Computed values

Q: What does PBEsol give for the (11-20) surface of trigonal Al2 Co1 Cu1 Ni1 (P3m1) (d_slab = 7.8 Å)?
A: The DOS near EF (about ±0.2 eV) is 0.700 states/eV per atom.

Q: What does PBEsol give for cubic Mo3 Nb1 (Fm-3m)?
A: The DOS near EF (about ±0.2 eV) is 0.528 states/eV per atom, the ⟨vF⟩ is 6.822 10⁵ m/s, the G_Hill is 111.2 GPa, the Hill-averaged Young's modulus is 291.4 GPa, the C11 is 461.0 GPa and the C12 is 153.0 GPa.